{"compound": "diniobium carbide", "space_group": "#164", "system": "point defect Mn_Nb, substituted fraction x = 1/18", "method": "MS-PBEl", "remark": "doubtful: it includes the strain energy of another functional's geometry", "substitution energy [eV]": 1.3}
{"compound": "Sr2CuO3", "space_group": "Immm", "system": "Pd substituting for Cu, 1 in 5", "method": "DFT (r2SCAN)", "substitution energy [eV]": 0.0}